* Pt7Rh2 (Fmmm): r2SCAN (remark: without LO-TO splitting) ω_max(Γ) 189 cm⁻¹
* C22H8NiO6S12 (P2_1/c), under 3 GPa pressure: r2SCAN+D3(BJ) (remark: without LO-TO splitting) ω_max(Γ) 3256 cm⁻¹